First-principles data

Q: What does DFT (r2SCAN) give for interstitial N at the Σ7 (321)[-111] symmetric tilt grain boundary in CsCl-type NiAl (1 solute atom per 0.92 nm²) (remark: not checked against measurements)?
A: The lowest segregation energy relative to an interstitial site in bulk NiAl (negative = favored) is -1.15 eV.

Task: estimate the RPBE result for interstitial F at the coincidence interface of NiAl(110) with Ru(0001) (one solute atom per 0.93 nm², matched at 8:15 surface cells, rotated by 30°, Ru strained by -0.2% and -2.2%) (remark: not checked against measurements; an idealized interface, with no sites tried inside the Ru).
Answer: lowest segregation energy relative to an interstitial site in bulk NiAl (negative = favored) -0.79 eV